Simulation summary

P21/c ZrO2 with 6.25% of the cations replaced by Mg and 6.25% by Mo, cell and ions relaxed to zero stress, single Zr28Mg2Mo2O64 SQS cell | DFT (LDA) (remark: not checked against measurements) | shortest lattice parameter of the pseudocubic cell: 5.063 angstrom | intermediate pseudocubic lattice constant: 5.157 angstrom | longest cell edge in the pseudocubic setting: 5.218 angstrom
(2×1) Ge(100) with one bromine atom chemisorbed on each atom of the surface dimers, etch step (*Ge)GeBr3 + HCl(g) → *GeH + GeBr3Cl(g) (HCl breaking the last Ge-Ge back bond; once the site has reacted with 2 Br2), periodic slab with a lateral area of 1.28 nm² | RPBE//r²SCAN+rVV10 (remark: r2SCAN+rVV10 missed its lab check on barriers; a barrierless path may exist; a higher saddle may lie on the way; includes the strain of a crowded layer; other bonds change too; the saddle covers only a later part of the step) | activation energy relative to the start of the reaction path: 1.59 eV | barrier height relative to the separated reactants: -0.90 eV
m-hafnia, N–Zr defect pair (N_O–Zr_Hf), charge +2, spin 1/2, on the O site with 3 Hf at a mean 2.08 Å, about C1 symmetry, nucleus: Hf with 7 O at 2.06 to 2.28 Å, 3.09 Å from the atom with the most spin | PBEsol on HSE06 geometries | site spin magnetisation (Voronoi-cell integration): 0.007 electrons
protonolysis reaction W(NH2)3Br2(g) + NH3(g) → W(NH2)4Br(g) + HBr(g) | PBE0-D3(BJ)//ωB97X-D3(BJ) (remark: the same calculation in ωB97M-V missed its lab check on activation energies; the saddle lies below the separated products; strong spin-orbit coupling is left out) | activation enthalpy at 298 K relative to the separated reactants on the doublet surface: 31.8 kJ/mol
monoclinic zirconium dioxide (P21/c, #14), Er incorporated on the Zr sublattice | r²SCAN with HSE06 band edges (remark: the host's gap may be too narrow; the carriers probably lie mostly on the host's atoms; this method missed its lab check; 4f levels left out) | charge-state transition level (-1/+1) referenced to the VBM: 0.78 eV | charge-state transition level (-1/+1) under the CBM: 4.42 eV
Ir(111)-(2×2)-O (θ = 1/4, fcc sites), Si atom (bonded to 2 C and 2 Cl) of intact adsorbed SiMe2Cl2, 0.98 nm⁻² coverage | RPBE ΔSCF on r²SCAN+rVV10 geometries (remark: not checked against measurements; at best metastable, as a reacted form is lower) | core-level Si 2p3/2 binding-energy shift (relative to Si bonded to 2 C and 2 Cl in gaseous SiMe2Cl2, after adding the adsorbate-free surface's work function): -0.80 eV
GaN(10-10) with each surface Ga terminated by one F and each surface N by one H, etch step *Ga + *NH + HF(g) + NH3(g) → *Ga-F + *NH-H + NH3(g) (HF splitting its H-F bond over Ga and NH, with NH3 as the proton's relay), periodic slab with a lateral area of 0.99 nm² | r²SCAN+rVV10 (remark: the product has a lower form) | slab HOMO energy vs. vacuum after reaction, with any gas-phase product removed: -8.35 eV | lowest unoccupied energy level of the slab relative to vacuum after the reaction step and removal of any gaseous product: -5.45 eV | shift in the out-of-plane dipole per cell relative to the pre-step surface (positive toward vacuum, after reaction and loss of any volatile product): -0.14 e Å
Al3Ir (P63/mmc) | RPBE on rescaled r²SCAN geometries (remark: not checked against measurements) | bulk ballistic conductance per unit area along [2-1-10] at room temperature: 0.259 ×10¹⁵ S/m²
*CH2CHC + *O → *CHCHC + *OH on Pt(111) | RPBE//rev-vdW-DF2 (remark: not checked against measurements) | reaction energy with each species adsorbed separately: 0.41 eV
non-crystalline In–Ga–Zn oxide with [In]:[Ga]:[Zn] = 1:3:2, Ga atom (bonded to 4 O; 3.90 Å from the defect) at interstitial H (charge +1; as a hydroxyl; nearest metals Ga at 2.5 Å, Ga at 2.5 Å, Ga at 3.3 Å, Zn at 3.4 Å and Ga at 3.5 Å) | LAK on r²SCAN geometries (remark: such values missed their lab check; a learned potential made the glass; the sign means little, as η is near 1) | quadrupole interaction constant C_Q of the ⁷¹Ga nucleus: 20.2 MHz
SiC (silicon carbide) (F-43m, #216), boron interstitial at the Si-core 90-degree Shockley partial, Burgers vector 1/6⟨112⟩, line along ⟨110⟩, glide plane (111), core structure: glide set, with the double-period reconstruction, one defect per 12.3 Å of line | DFT-r2SCAN (remark: not checked against measurements) | charge transition level ε(+1/0) at the dislocation core, relative to the bulk VBM: 1.47 eV | charge transition level ε(0/-1) at the dislocation core, relative to the bulk VBM: 1.58 eV | bulk defect level (+3/+2) above Ev: 0.91 eV | bulk defect level (+2/+1) above Ev: 1.19 eV
rutile GeO2 (P42/mnm) with H on 1.04% of the O sites (7.5×10²⁰ cm⁻³), periodic array of neutral dopants, at the undoped r2SCAN lattice, no spin-orbit coupling | TASK on r²SCAN geometries (remark: not checked against measurements) | shift of the valence band maximum on doping, referenced to the host atomic cores: -0.030 eV | spectral weight retained by the valence band edge: 97 % | percentage contribution of hydrogen to the valence band maximum (VBM): 0.0 % | conduction-band shift ΔEc relative to the undoped crystal, aligned at the host cores: 0.082 eV | retained spectral weight at the conduction band minimum (CBM): 98 % | fraction of the conduction band edge state on hydrogen: 0.6 %
RuCl(ads) → Ru(ads) + Cl(ads) on mixed Al/Ru-terminated RuAl(110) | harmonic transition-state theory on optB88-vdW//rev-vdW-DF2 (remark: the same calculation in rev-vdW-DF2 missed its lab check on barriers) | log10 k_fwd (s⁻¹) at 200 °C: 6.6 | log10 k_fwd (s⁻¹) at 300 °C: 7.6 | log10 k_fwd (s⁻¹) at 400 °C: 8.3 | log10 of the site-normalized backward rate constant in s⁻¹ at unit coverages, 300 °C: 10.5
gaseous MoF5Cl, name: chloropentafluoromolybdenum | binary-encounter-Bethe (BEB) theory on G0W0 levels//ωB97X-D3(BJ) (remark: not checked against measurements) | total ionisation cross section σ_ion for 15 eV electrons: 0.305 Å² | total ionisation cross section σ_ion for 20 eV electrons: 2.24 Å² | total ionisation cross section σ_ion for 30 eV electrons: 6.25 Å² | total ionisation cross section σ_ion for 50 eV electrons: 10.4 Å² | total ionisation cross section σ_ion for 70 eV electrons: 12.0 Å² | total ionisation cross section σ_ion for 100 eV electrons: 12.7 Å²
Ru (ruthenium metal) (P63/mmc, #194), cleavage along a (0001) plane doped with Co at Ru sites, 1 Co per 4 primitive in-plane unit cells (planar density 3.95 × 10¹⁴ cm⁻²), electrically neutral cell, fracture plane between layers 2.13 Å apart, Co inside the crystal before fracture | DFT-r2SCAN | Bader charge on Co: 0.16 e | d_min(Co-Ru): 2.608 angstrom | Co magnetic moment: 1.39 μB | sheet-normal dilatation: -0.11 angstrom
protonolysis reaction NiClF(g) + HF(g) → NiF2(g) + HCl(g) | CCSD(T)//ωB97X-D3(BJ) (remark: the same calculation in ωB97M-V missed its lab check on transition metals' reaction enthalpies) | ΔH of reaction at 298 K: 45.9 kJ/mol